First-principles data

- 4H-silicon carbide, germanium–fluorine complex (Ge_Si–F_C), 4H phase, charge state +1, on the C site coordinated by 4 Si at 1.89 Å and the Si site coordinated by 4 C at 1.89 to 1.90 Å: r2SCAN Q_Si (Bader, single atom at r = 3.2 Å from the defect centre) 2.78 e, Si Bader charge (mean of 2 atoms, 3.6 Å from defect centre) 2.78 e, C Bader charge averaged over 2 atoms of the type with the lower signed value among 2 types 3.6 Å from the defect center -2.78 e, partial charge q from Bader analysis of one C atom 3.6 Å away from the defect center, the higher in signed value of 2 types there -2.70 e, Q_Si (Bader, single atom at r = 4.1 Å from the defect centre) 2.78 e, Q_Si (Bader, single atom at r = 4.8 Å from the defect centre) 2.75 e
- amorphous In-Ga-Zn oxide (In:Ga:Zn = 2:3:1), In atom (bonded to 3 O and 1 H; to 4 O without the defect; 1.82 Å from the defect) at an O vacancy holding one H (charge +1; as H on metal; the missing O was bonded to 2 In and 1 Ga; nearest metals Ga at 1.9 Å, In at 1.9 Å, In at 2.5 Å, Ga at 2.9 Å and Zn at 3.0 Å): r2SCAN (remark: such values missed their lab check, which had only other elements; a learned potential made the glass; the sign means little, as η is near 1) ¹¹⁵In quadrupole coupling C_Q (eQV_zz/h) -298 MHz, η (EFG) 0.93
- wurtzite gallium nitride, vacancy–magnesium complex (Vac_Ga–Mg_Ga), net magnetization 2 μB (q = +2), 1 μB (q = +1): r2SCAN (remark: the same atoms are lower as another defect; one charge would lose its carrier to a band; from an extrapolated curve; such barriers missed their lab check, and real ones can be far lower) activation barrier for capture of an electron at charge +2, Marcus model 2.06 eV, Marcus barrier for hole capture in charge state +1 0.15 eV
- the aqueous cleavage of the B-O bond of B(OH)2-OSi(OH)3 (a cluster model of borosilicate glass) by acid hydrolysis with H3O⁺, 2 further explicit waters, etchant at 1 mol/L, associative path: ωB97M-V/C-PCM//B3LYP-D4 (remark: this method missed its lab check; probably too high, as the hydronium must stay beside the bond) ΔGRC relative to isolated reactants (T = 25 °C) 20.1 kJ mol⁻¹, free energy of the B–O bond-forming transition state TS1 relative to the isolated reactants at 25 °C 54.5 kJ mol⁻¹, free energy of intermediate 1 (adduct) at 25 °C with respect to the separated reactants 49.7 kJ mol⁻¹, G(INT2, adduct) − G(separated reactants) at 25 °C 59.6 kJ mol⁻¹, relative Gibbs energy of TS3 (B-O scission and H transfer, 25 °C, separated reactants = 0) 65.5 kJ mol⁻¹, free energy of the product complex with respect to the isolated reactants at 25 °C 34.5 kJ mol⁻¹